{"compound": "cubic Y2O3", "space_group": "Ia-3", "system": "Sn on Y's site, on the Y site with 6 O neighbours at a mean 2.28 Å, net spin 0 μB at charge -1 and 1 μB at charge -2", "method": "HISS", "remark": "one charge is never the lowest (negative U); from an extrapolated curve; such barriers missed their lab check, and real ones can be far lower", "Marcus barrier for electron capture in charge state -1 [eV]": 0.21}
{"compound": "(101) surface of α-cristobalite SiO2 with 4.9 Q³ silanols/nm²", "system": "band of the O-H stretch of OH bonded to Si (one mode per cell) at the reacting site before the step Hf-O-H* + TiCl4 → Hf-O-TiCl3* + HCl (earlier: HfCl4 binds at O-H and loses Cl as HCl, then H2O replaces the grafted group's Cl with OH, releasing HCl (three times)), 1.6 nm² cell", "method": "DFT (PBEsol)", "remark": "such values missed their lab check in r2SCAN+rVV10", "harmonic wavenumber [1/cm]": 3670}